formula & space group & theory & result \\
\hline
SrTiH$_{5}$ & Pnma, #62 & r²SCAN & electron effective mass along a 2.9 m_0; electron effective mass m$_{e}$* along the b direction 17 m_0; electron effective mass m$_{e}$* along the c direction 20 m_0 \\
CsCdTiCl6 & C2 & r2SCAN+U+rVV10 & conduction-band density-of-states effective mass 19 m_0; effective density of states for electrons at room temperature 2e+21 cm⁻³; spacing of the two lowest conduction bands in the spin channel of the CBM 0.08 eV; m*$_{DOS}$,h 21 m_0; VB effective density of states at room temperature 2.5e+21 cm⁻³; energy offset ΔE to the next same-spin valence band 1.53 eV \\
Ca$_{2}$FeWO$_{6}$ & P1, #1 & r2SCAN+U & closest W–O contact distance 1.89 Å; closest Fe–O contact distance 2.02 Å; closest Ca–O contact distance 2.30 Å \\
Sr$_{2}$Pd$_{3}$Sn & R-3m, #166 & r²SCAN & C$_{abs}$/V of a small sphere in water (400–700 nm) 28 μm²/μm³; C$_{abs}$/V of a small sphere in water (700–1350 nm) 6.0 μm²/μm³ \\
Y$_{5}$Al$_{2}$Te & I4/mcm, #140 & r²SCAN & electric field gradient V$_{zz}$ at Al 1.22 ×10²¹ V/m²; asymmetry parameter η of the Al EFG tensor 0.89; magnitude of e²qQ/h at the Al site 4.33 MHz; highest Al NQR frequency 1.17 MHz; electric field gradient V$_{zz}$ at Te 3.61 ×10²¹ V/m²; asymmetry parameter η of the Te EFG tensor 0.00 \\
Fr$_{4}$FeSbCl$_{12}$ & P4/mmm, #123 & r2SCAN+U+rVV10 & effective mass of electrons 1.90 m_0 \\
YNi$_{3}$Ga$_{2}$ & Cmmm, #65 & r²SCAN & mean Bader atomic volume of yttrium 14.8 Å^3; mean Bader atomic volume of nickel 14.0 Å^3; mean Bader atomic volume of gallium 15.3 Å^3 \\
CoNi$_{3}$ & Pmmn, #59 & r²SCAN & stiffness coefficient c$_{44}$ 74.3 GPa; stiffness coefficient c$_{55}$ 74.8 GPa; stiffness coefficient c$_{66}$ 63.0 GPa \\
BaCaCdCl$_{6}$ & P-31c, #163 & r2SCAN+rVV10 & energy above the ground-state hull 48 meV/atom; crystal binding energy relative to isolated atoms 3.89 eV atom⁻¹; density ρ 3.08 g/cm3 \\
Rb$_{2}$CaZnF$_{6}$ & Fm-3m, #225 & r²SCAN & energy separation ΔE to the next valence band 0.00 eV \\
Mg$_{8}$RhAg$_{2}$ & Immm, #71 & r²SCAN & DOS at E$_{F}$ 0.30 per eV per atom \\
Ca2MgAs2 & Cmc21 & r2SCAN+rVV10 & energy separation ΔE to the next valence band 0.00 eV \\
Ba2Fe2O5 & Imma & r2SCAN+U & Ba 5p electron count per atom (filled states) 5.9; occupied Ba 5p band center relative to the valence band maximum -10.85 eV; Fe 3d electron count per atom (filled states) 5.8; occupied Fe 3d band center relative to the valence band maximum -5.49 eV; O 2p electron count per atom (filled states) 5.3; occupied O 2p band center relative to the valence band maximum -2.29 eV \\
Ta$_{4}$AuAlC$_{2}$ & P-6m2, #187 & r²SCAN & imaginary part of the dielectric constant due to interband transitions at 0.5 eV 31; imaginary part of the dielectric constant due to interband transitions at 0.75 eV 39; imaginary part of the dielectric constant due to interband transitions at 1 eV 49; imaginary part of the dielectric constant due to interband transitions at 1.25 eV 34; imaginary part of the dielectric constant due to interband transitions at 1.5 eV 25; imaginary part of the dielectric constant due to interband transitions at 2 eV 23 \\
Mg$_{2}$TaVO$_{6}$ & R3, #146 & r2SCAN+U & closest Ta–O contact distance 1.94 Å; closest V–O contact distance 1.98 Å; closest Mg–O contact distance 2.02 Å \\
C5H6ClN3O2 & P-1 & r2SCAN+rVV10 & stiffness coefficient c$_{11}$ 22.9 GPa; stiffness coefficient c$_{12}$ 8.0 GPa; stiffness coefficient c$_{13}$ 4.4 GPa; stiffness coefficient c$_{22}$ 32.7 GPa; stiffness coefficient c$_{23}$ 11.0 GPa; stiffness coefficient c$_{33}$ 43.2 GPa \\